neutral Hf atom interacting with a neutral Pt atom in vacuum, lowest-lying state found, central collision (b = 0), energy in the centre-of-mass frame by scalar-relativistic r²SCAN (remark: not checked against measurements) => closest-approach distance at 300 eV 0.987 angstrom, closest-approach distance at 1000 eV 0.763 angstrom, closest-approach distance at 3000 eV 0.580 angstrom
gaseous GaMe(SH), name: methyl(sulfanyl)gallium by ωB97M-V//ωB97X-D3(BJ) => E(cation, optimized) − E(cation, neutral geometry) -1.07 eV, change in anion energy upon geometry optimization from the neutral structure -0.47 eV
amorphous Si$_3$N$_4$ surface with 4.3 NH$_2$ nm⁻² and 4.3 NH nm⁻², reaction N-H* + Ru(EtCp)(dmpd) → N-Ru(EtCp)* + Hdmpd (Ru(EtCp)(dmpd) = (2,4-dimethylpentadienyl)(ethylcyclopentadienyl)ruthenium) at a full inhibitor layer of acetic acid (bound by AcOH + NH2* → C2H3O2* + NH3; 4.3 per nm²), less one molecule per cell,, cell footprint 1.16 nm², gas pressure set to 10 Pa by transition-state theory on HSE06-D3(BJ)//r²SCAN+rVV10 (remark: not checked against measurements; from a constrained structure, not a true saddle; its edge-sharing tetrahedra may be unusually reactive; one patch of a glass that a learned potential made; the slab has a lower form; with estimated vibrations) => log10 of the site-normalised net rate (s⁻¹) at 150 °C, parallel reactions not considered -27.3, log10 of the site-normalised net rate (s⁻¹) at 250 °C, parallel reactions not considered -22.3, log10 of the site-normalised net rate (s⁻¹) at 350 °C, parallel reactions not considered -18.8
α-Al$_2$O$_3$ (#167), point defect Si$_{\mathrm{O}}$ by r2SCAN => minimum Si–Al interatomic distance in charge state -2 2.09 angstrom, magnitude of the Si displacement from its lattice site for defect charge -2 0.27 angstrom